Simulation summary

Sr(SH)I (P63mc) by r2SCAN+rVV10 -> calculated Eg (direct) 4.22 eV, calculated Eg (with SOC) 4.02 eV
CaCo9Si4 (I4/mcm) by DFT (r2SCAN) -> cell volume per atom 12.1 Å³ per atom
CaAc2H8 (Immm) by DFT (r2SCAN) -> average Ca Bader charge 1.53 e, average Ac Bader charge 1.99 e, average H Bader charge -0.69 e
CaScMo2O8 (I-4) by hybrid DFT (HSE06) -> calculated Eg (direct) 1.84 eV